Calculations on Fe substituting for V in NbV2Ga2 (P4/mbm) (1 in 12) with DFT-LDA (remark: doubtful: it includes the strain energy of another functional's geometry) yield a ΔE_sub of 0.73 eV.

With PET-OMat-S (machine-learned potential), we obtain for niobium incorporated on the zirconium sublattice (NbZr) in Zr4CoAg (No. 124) (1 in 16) a ΔE_sub of 0.37 eV.

Calculations on lead incorporated on the vanadium sublattice (Pb_V) (7-fold site) in V5Se4 (No. 87) (1 in 15) with DFT (r2SCAN) yield a ΔE_sub of 2.92 eV.

Calculations on zirconium incorporated on the tantalum sublattice (ZrTa) in KTaO3 (No. 221) (1 in 8) with DFT (r2SCAN) yield a ΔE_sub of 1.31 eV.

With r2SCAN+D3(BJ), we obtain for indium incorporated on the tin sublattice (In_Sn) (site 2 of 3) in VSn3S6Se2 (No. 10) (1 in 6) a ΔE_sub of 0.21 eV.

Calculations on calcium incorporated on the chromium sublattice (CaCr) in L12 CrPt3 (No. 221) (1 in 8) with DFT (r2SCAN) yield a ΔE_sub of -0.68 eV.

With DFT (r2SCAN), we obtain for Ag substituting for Pt in PtAu3 (P-6m2) (1 in 9) (remark: doubtful) a ΔE_sub of 0.04 eV.

With DFT (PBEsol), we obtain for Zn substituting for Ga (next to 1 As and 3 Sb) in In5Ga2As3Sb4 (Cm) (1 in 6) (remark: doubtful) a ΔE_sub of 0.38 eV.

Calculations on molybdenum incorporated on the cadmium sublattice (MoCd) in cinnabar-type CdTe (1 in 12) with optB88-vdW (remark: doubtful: it includes the strain energy of another functional's geometry) yield a ΔE_sub of 2.54 eV.

Calculations on tantalum incorporated on the molybdenum sublattice (TaMo) (site 1 of 2) in LiAlMo2O8 (No. 2) (1 in 8) with SCAN+rVV10 (remark: doubtful: it includes the strain energy of another functional's geometry) yield a ΔE_sub of -0.61 eV.

Calculations on Ga substituting for Sn in Mg3Au4Sn (Im-3m) (1 in 4) with vdW-DF (remark: doubtful: it includes the strain energy of another functional's geometry) yield a ΔE_sub of -0.53 eV.

With DFT-LDA, we obtain for antimony incorporated on the germanium sublattice (SbGe) (5-fold site) in LaNiGe3 (No. 107) (1 in 15) (remark: doubtful: it includes the strain energy of another functional's geometry) a ΔE_sub of 0.66 eV.

Calculations on indium incorporated on the silicon sublattice (InSi) in chalcopyrite MgSiAs2 (1 in 16) with DFT (PBEsol) yield a ΔE_sub of 0.87 eV.

With rVV10, we obtain for yttrium incorporated on the hafnium sublattice (YHf) in HfSe3 (No. 11) (1 in 8) a ΔE_sub of -0.43 eV.

With DFT (r2SCAN), we obtain for Al substituting for Sn (next to 3 Pd and 3 Rh) in La2Rh3PdSn2 (P3m1) (1 in 8) a ΔE_sub of -0.14 eV.

With DFT (PBEsol), we obtain for strontium incorporated on the rubidium sublattice (SrRb) in vacancy-ordered double perovskite Rb2SnCl6 (No. 225) (1 in 8) a ΔE_sub of -1.03 eV.

With WC, we obtain for tantalum incorporated on the scandium sublattice (TaSc) in ScNi2Cu4 (No. 139) (1 in 4) (remark: doubtful: it includes the strain energy of another functional's geometry) a ΔE_sub of 1.77 eV.

With DFT (r2SCAN), we obtain for titanium incorporated on the vanadium sublattice (Ti_V) in LuVO4 (No. 63) (1 in 6) a ΔE_sub of 1.44 eV.

With r2SCAN+SOC, we obtain for Si substituting for Rh in CsCl-type RhIn (Pm-3m) (1 in 16) (remark: doubtful: it includes the strain energy of another functional's geometry) a ΔE_sub of 2.96 eV.

With SG4, we obtain for germanium incorporated on the gallium sublattice (GeGa) in ZnGa2SiAs4 (No. 121) (1 in 10) (remark: doubtful: it includes the strain energy of another functional's geometry) a ΔE_sub of 1.31 eV.

With hybrid DFT (HSE06), we obtain for vanadium incorporated on the copper sublattice in stannite Cu2HgSnTe4 (1 in 8) (remark: doubtful: it includes the strain energy of another functional's geometry) a ΔE_sub of 0.21 eV.

With SevenNet-l3i5 (machine-learned potential), we obtain for Ga substituting for Zn in ZnGeO3 (Pnma) (1 in 8) a ΔE_sub of -0.24 eV.

Calculations on aluminum incorporated on the nickel sublattice (AlNi) in Ni2Si3 (No. 194) (1 in 12) with DFT (PBEsol) yield a ΔE_sub of 1.94 eV.

With DFT (r2SCAN), we obtain for iron incorporated on the iridium sublattice (FeIr) in La2IrPd (No. 225) (1 in 8) (remark: doubtful: the run may have ended in a false, metastable or unconverged electronic or spin state) a ΔE_sub of 2.48 eV.